intermetallic RhGaSn3 [C2/m] / DFT (r2SCAN) / average partial charge on rhodium by Bader partitioning: -1.01 e / average partial charge on gallium by Bader partitioning: 0.31 e / average partial charge on tin by Bader partitioning: 0.23 e
HoHO [F-43m] / DFT (r2SCAN) / average partial charge on holmium by Bader partitioning: 2.10 e / average partial charge on oxygen by Bader partitioning: -1.42 e / average partial charge on hydrogen by Bader partitioning: -0.69 e
intermetallic Ca6Mg5Ga [Immm] / DFT (r2SCAN) / average partial charge on calcium by Bader partitioning: 1.22 e / average partial charge on magnesium by Bader partitioning: -1.03 e / average partial charge on gallium by Bader partitioning: -2.14 e
La4Sb2PN2 [C2/m] / r²SCAN+rVV10 / average partial charge on lanthanum by Bader partitioning: 1.73 e / average partial charge on antimony by Bader partitioning: -0.95 e / average partial charge on phosphorus by Bader partitioning: -1.71 e / average partial charge on nitrogen by Bader partitioning: -1.65 e
calcium molybdenum boride CaMoB3 [P21/m] / DFT (r2SCAN) / average partial charge on calcium by Bader partitioning: 1.23 e / average partial charge on molybdenum by Bader partitioning: 0.77 e / average partial charge on boron by Bader partitioning: -0.67 e
AgIn4F12 [I4/mmm] / DFT (r2SCAN) / average partial charge on silver by Bader partitioning: 0.71 e / average partial charge on indium by Bader partitioning: 2.14 e / average partial charge on fluorine by Bader partitioning: -0.77 e
intermetallic CaPt3Ga6 [P21/m] / DFT (r2SCAN) / average partial charge on calcium by Bader partitioning: 1.42 e / average partial charge on platinum by Bader partitioning: -1.37 e / average partial charge on gallium by Bader partitioning: 0.45 e
Ba2AgGe [P21/m] / DFT (r2SCAN) / average partial charge on barium by Bader partitioning: 1.16 e / average partial charge on silver by Bader partitioning: -0.89 e / average partial charge on germanium by Bader partitioning: -1.43 e
Ba2CaAsO6 [Fm-3m] / DFT (r2SCAN) / average partial charge on barium by Bader partitioning: 1.58 e / average partial charge on calcium by Bader partitioning: 1.57 e / average partial charge on arsenic by Bader partitioning: 2.88 e / average partial charge on oxygen by Bader partitioning: -1.27 e
intermetallic Fe2CoSn3 [Cmmm] / DFT (r2SCAN) / average partial charge on iron by Bader partitioning: 0.07 e / average partial charge on cobalt by Bader partitioning: -0.19 e / average partial charge on tin by Bader partitioning: 0.02 e
intermetallic NiSnBi [R-3m] / r²SCAN+rVV10 / average partial charge on nickel by Bader partitioning: -0.47 e / average partial charge on tin by Bader partitioning: 0.35 e / average partial charge on bismuth by Bader partitioning: 0.12 e
La3Cu4Sb4O2 [I4/mmm] / DFT (r2SCAN) / average partial charge on lanthanum by Bader partitioning: 1.83 e / average partial charge on copper by Bader partitioning: -0.03 e / average partial charge on antimony by Bader partitioning: -0.66 e / average partial charge on oxygen by Bader partitioning: -1.36 e